Simulation summary

r2SCAN gives Cu2(PO4)Cl (P2_1/c) a heat of formation of -1.38 eV/atom.